1. a Ga dangling bond (backed by two As and one O) near the interface of Al2O3 on cation-terminated In0.5Ga0.5As(001), 0.5 Å into the In0.5Ga0.5As from interface 2, the lower cation-terminated (001) face of In0.5Ga0.5As against Al2O3, total charge 0, reaction: Ga• + H2 → Ga-H + H: HISS (remark: one path at one site in one model; the released atom ends up bonded, not free; not checked against measurements) energy at the top of the minimum-energy path relative to the unreacted neutral dangling bond and isolated H$_{2}$ 1.09 eV, E$_{FS}$ relative to neutral DB + H$_{2}$(g) 0.94 eV, energy of the separated products relative to the separated reactants 1.38 eV
2. clean surface of InGaZnO$_{4}$ in the amorphous phase, Co atom (bonded to 7 C, and to Ga of the surface) of intact adsorbed CoCp(CO)2, θ = 0.86 nm⁻²: PBEsol ΔSCF on r2SCAN+rVV10 geometries (remark: its lab check passed, but had no case like this; one small patch, and a learned potential made the glass; its calibration, in a metal, may not carry over; a bond of the surface opens; less sure for a transition metal in a compound) BE(Co 2p3/2) relative to E$_{vac}$ of the surface prior to adsorption (single-line experimental calibration) 786.28 eV